Simulation summary

| formula | space group | system | functional | remark | result |
|---|---|---|---|---|---|
| VTi$_{2}$S$_{3}$Se$_{3}$ | P3m1 | - | rVV10 | - | E$_{form}$ -1.12 eV atom⁻¹ |
| HfSiC$_{2}$ | R3m | - | hybrid DFT (HSE06) | - | theoretical min. direct gap 2.108 eV |
| wurtzite MgSe | P6$_{3}$mc | biaxially strained by +2.4% in the (11$\bar{2}$0) plane | PET-OMat-S (machine-learned potential) | - | cell volume per atom 27.7 A^3/atom |
| ordered ZnS$_{0.2}$Se$_{0.8}$ | R3m | biaxially strained by +2.4% in the (11$\bar{2}$0) plane | DFT (PBEsol) | without LO-TO splitting | top zone-centre optical mode 299 cm-1 |